{"compound": "AgMnSbO4F2", "space_group": "P-1", "method": "r2SCAN+U+rVV10", "remark": "the magnetic order is undecided", "largest atomic magnetic moment [μ_B]": 2.54, "μ_0M [T]": 0.00, "ferromagnetic stabilization energy relative to the lowest competing magnetic order [meV per magnetic atom]": -8.2}
{"compound": "Zn2Os2O7", "space_group": "I4122", "method": "r²SCAN", "largest atomic magnetic moment [μ_B]": 0.94, "μ_0M [T]": 0.00}
{"compound": "MnCu4C2S2", "space_group": "P1", "method": "r2SCAN+rVV10", "largest atomic magnetic moment [μ_B]": 4.09, "μ_0M [T]": 0.01, "magnitude of the spin polarisation P at the Fermi energy [%]": 4, "ferromagnetic stabilization energy relative to the lowest competing magnetic order [meV per magnetic atom]": -100}
{"compound": "Mn3C2N", "space_group": "P-6m2", "method": "r²SCAN", "largest atomic magnetic moment [μ_B]": 2.27, "μ_0M [T]": 0.00, "magnitude of the spin polarisation P at the Fermi energy [%]": 0.00, "ferromagnetic stabilization energy relative to the lowest competing magnetic order [meV per magnetic atom]": -93}
{"compound": "VMoF8", "space_group": "P-1", "method": "r2SCAN+U+rVV10", "remark": "the magnetic order is undecided", "largest atomic magnetic moment [μ_B]": 1.53, "μ_0M [T]": 0.25, "ferromagnetic stabilization energy relative to the lowest competing magnetic order [meV per magnetic atom]": 0.0}
{"compound": "Nb3Mn3ZnSi2", "space_group": "P-62m", "method": "r²SCAN", "largest atomic magnetic moment [μ_B]": 3.30, "μ_0M [T]": 0.72, "magnitude of the spin polarisation P at the Fermi energy [%]": 24, "ferromagnetic stabilization energy relative to the lowest competing magnetic order [meV per magnetic atom]": 31}
{"compound": "YbSiBr6", "space_group": "P-1", "method": "r2SCAN+rVV10", "remark": "the magnetic order is undecided", "largest atomic magnetic moment [μ_B]": 0.54, "μ_0M [T]": 0.02, "magnitude of the spin polarisation P at the Fermi energy [%]": 100, "ferromagnetic stabilization energy relative to the lowest competing magnetic order [meV per magnetic atom]": 0.0}
{"compound": "TiCrB4", "space_group": "R-3m", "method": "r²SCAN", "largest atomic magnetic moment [μ_B]": 0.84, "μ_0M [T]": 0.00, "magnitude of the spin polarisation P at the Fermi energy [%]": 0.00, "ferromagnetic stabilization energy relative to the lowest competing magnetic order [meV per magnetic atom]": -24.4}